Simulation summary

formula & case & functional & remark & ¹³⁹La isotropic hyperfine coupling constant [MHz] & axial component T of the ¹³⁹La A-tensor (A∥ = a$_{iso}$ + 2T) [MHz] \\
\hline
A-type La$_2$O$_3$ & O vacancy adjacent to substitutional Al on the La site, charge -1, spin 1/2, on the O site with 4 La at a mean 2.39 Å, about Cs symmetry, nucleus: La with 7 O at 2.33 to 2.73 Å, 3.85 Å from the atom with the most spin, mean of 2 alike & r²SCAN on HSE06 geometries & hardly checked against measurements for such a metal; the orbital term is left out, and may be large; the isotropic part lacks core polarization & 15.2 & -0.38 \\